Compound & Symmetry & Case & Functional & Remark & Result \\
\hline
β-Si3N4 & P63/m & substitutional Cd on the Si site (Cd_Si), total spin moment of 2 μB in the 0 charge state and 1 μB in the -1 charge state & DD-r2SCAN & the spin is unsure; from an extrapolated curve; such barriers missed their lab check, and real ones can be far lower & classical thermal barrier for hole capture from the 1D configuration-coordinate model, starting charge state -1 0.19 eV \\
interstitial O at the coincidence interface of Si-terminated CoSi2(111) with β-Si3N4(0001) & - & solute coverage 1 atom per 0.49 nm², 4:1 coincidence cell, 0° rotation, Si3N4 strained -1.2% and -1.2% & RPBE & not checked against measurements; an idealized interface, with no sites tried inside the Si3N4 & minimum segregation energy over all sites, referenced to an interstitial site in bulk CoSi2 (negative = attractive) -2.17 eV \\
gas-phase dissociative electron attachment e⁻ + ScCl2(OiPr) → ScCl(OiPr)⁻ + Cl & - & - & PBE0-D3(BJ)//ωB97X-D3(BJ) & not checked against measurements & thermodynamic threshold energy at 0 K 4.34 eV \\
Ca single atom + 21.8° 5/7 tilt GB (N-N bonds) in free-standing h-BN monolayer & - & - & r2SCAN+rVV10 & this method missed its lab check & adsorption energy at the most stable site, relative to the isolated atom (positive = bound) 2.37 eV; transition-state energy for penetration relative to the free atom 1.79 eV; adsorption energy at the most stable site relative to bulk Ca, negative if more stable than the bulk -0.13 eV; ΔETS for passing through the sheet (ref. bulk Ca) 4.02 eV; most favourable site energy, adatom on the perfect sheet taken as zero -2.18 eV; relative energy of the pass-through transition state (zero: adatom on pristine sheet) 1.98 eV \\
amorphous 5:1:3 indium-gallium-zinc oxide & - & O atom (bonded to 2 In and 2 Zn at 1.94 to 2.22 Å), quenched, defect-free, sample ID 2 & r2SCAN with semicore states & such values missed their lab check; a learned potential made the glass & ¹⁷O quadrupolar coupling constant C_Q 3.01 MHz \\
wurtzite ZnO with 25% Mg on the cation sublattice, the Mg atoms filling neighboring basal planes in turn & - & Zn36Mg12O48 supercell, zero stress & r2SCAN+rVV10 & - & volume per cation 23.43 Å³; axial ratio 1.592; mean wurtzite u value 0.3830 \\
P21/c ZrO2 with 6.25% of the cations replaced by La, charge-balanced by O vacancies at 1.56% site concentration & - & coherent with the (001) plane of the polar phase at -3% biaxial strain, in its own most stable orientation, one SQS supercell (Zr30La2O63) & PBEsol & not checked against measurements & average low-frequency dielectric constant at constant strain 20.2; static ε^S33 in the film frame, long axis along the normal and twofold axis in the plane 17.6; ⟨ε∞⟩ 5.35; ε_min^S (static, smallest principal value) 17.5; intermediate principal value of the clamped static dielectric tensor 21.0; ε_max^S (static, largest principal value) 22.2 \\
ZrO2 with the monoclinic P21/c structure and dual cation substitution by Y (6.25%) and Nb (6.25%) & - & coherent with the (001) plane of the polar phase at 0% biaxial strain, in its own most stable orientation, one SQS supercell (Zr28Y2Nb2O64) & r2SCAN+rVV10 & not checked against measurements & smallest pseudocubic lattice constant 5.069 Å; intermediate edge length of the pseudocubic cell 5.276 Å; pseudocubic long-axis length 5.276 Å \\
amorphous 1:3:2 indium-gallium-zinc oxide & - & In atom (bonded to 5 O at 2.08 to 2.20 Å), quenched, defect-free, sample ID 7 & LAK on r2SCAN geometries & such values missed their lab check, which had only other elements; a learned potential made the glass & QCC C_Q for In-115 208 MHz \\
amorphous SiO2 & - & reaction Si-O + H2O → Si-OH + H-O of one molecule with one Si-O bond, at one 1.63 Å bond picked as typical, with the attacked Si bonded to 4 O, and the leaving O to 2 Si at an angle of 126° to the bond & transition-state theory on r2SCAN+rVV10 & not checked against measurements; a learned potential made the glass; no tunnelling or back reaction & log₁₀ A (pre-exponential factor A in s⁻¹, with zero-point correction, 25 °C) 13.5; log10 of the first-order rate constant in s⁻¹ at 400 °C for a molecule adjacent to the bond -1.1; log₁₀ k_eff (effective rate per bond in s⁻¹, equilibrium with 1 bar gas, 400 °C) -4.9; log₁₀ A (pre-exponential factor A in s⁻¹, with zero-point correction, 400 °C) 12.6; log10 of the first-order rate constant in s⁻¹ at 900 °C for a molecule adjacent to the bond 4.4; log₁₀ k_eff (effective rate per bond in s⁻¹, equilibrium with 1 bar gas, 900 °C) -0.6 \\
interstitial H in amorphous In-Ga-Zn oxide (In:Ga:Zn = 2:3:1) & - & 174-atom sample no. 1 & DD-PBE0 & a learned potential made the glass; not checked against measurements & charge transition level ε(+1/-1) below the CBM using the lowest-energy site of each charge state (-1 state restricted to the hydride) -0.45 eV; E_CBM − ε(+1/-1), each charge state in its own ground-state site -0.23 eV \\
Pd5CdSe & P4/mmm & r2SCAN structure & LAK + Boltzmann transport with a constant mean free path & the same calculation in r2SCAN missed its lab check; a component's sign depends on the scattering that is assumed & ordinary RH at 295 K (H ∥ a, low-field limit, negative if electron-like) 4.55 ×10⁻¹⁰ m³/C; ordinary Hall resistivity per unit field ρH/B at 295 K for weak B along c (negative for electron-like conduction) -3.48 ×10⁻¹⁰ m³/C; low-field ordinary Hall constant at 295 K, averaged over field directions (positive if hole-like) 1.88 ×10⁻¹⁰ m³/C \\